Calculated properties

compound  functional  remark  result
Os3Mg on amorphous Al2O3  r2SCAN meta-GGA  a learned potential made the glass  vacuum work function of the electrode cleaved from the insulator 3.369 eV; ideal work of separation with unrelaxed surfaces 2.061 J m⁻²
orthorhombic CsPbBr3(010) with a Hf3Ge2(100) overlayer  r2SCAN+rVV10 with HSE06 band edges  this method failed a lab check: a barrier's change between two metals on one substrate  barrier height ΦBp 0.79 eV